At the the study of doping limits (r2SCAN, against HSE06's band edges) level, M'-type TmTaO4 shows an n-type doping limit below the conduction band minimum of 0.49 eV and a p-type doping limit above the VBM of 1.16 eV.
According to r²SCAN, TmMn4Al8 in #139 has a volume of 15.3 A^3/atom.
At the r2SCAN+rVV10 level, Sc5W2C7 in #12 shows a volume of 11.7 A^3/atom.
At the r²SCAN level, L12 CrPd3 shows a G-modulus of 57 GPa and a Young's modulus of 154 GPa.
According to GGA-PBEsol, the (201) surface plane of La3CuSn2 in #62 has a surface energy σ of 0.92 J/m2.
At the r2SCAN+rVV10 level, the (112) surface plane of GdSb2 in #64 shows a surface energy σ of 0.82 J/m2.
At the r²SCAN level, YSiO in P4/nmm shows a calculated bandgap energy of 0.00 eV.
At the r2SCAN+rVV10 level, IrSbSe4 in #11 shows a ΔEf of -0.18 eV/atom.
According to HSE06, MgBe2N2 in P-3m1 has a calculated smallest direct gap of 6.60 eV.
According to r²SCAN, the (311) surface plane of Sc6Ga2N in #225 has a surface energy σ of 1.45 J/m2.
According to r2SCAN+rVV10, the (100) surface plane of AlGeP in #44 (another cut) (remark: may be polar) has a surface energy σ of 1.09 J/m2.
At the r²SCAN level, a neutral vanadium vacancy (Vac_{V}) in VMo2O6 in #136 (V-rich) shows a formation energy of 4.94 eV.
According to r2SCAN+rVV10, Tl2ErCl5 in Pnma (remark: 4f moments left out) has a net magnetic moment μ of 0.00 μ_B/atom.
According to r²SCAN, HoMgIn in #189 (remark: 4f levels left out) has a calculated bandgap energy of 0.00 eV.
According to r2SCAN+rVV10, Tl2Pb2Se3 in C2/m has a G-modulus of 14 GPa and a Young's modulus of 36 GPa.
According to RPBE, Ni2B in #140 (face: (1 1 2)) (remark: on (112)) has a RPBE potential of zero charge U_PZC of -0.02 V and a Cdl (RPBE) of 18.3 μF/cm².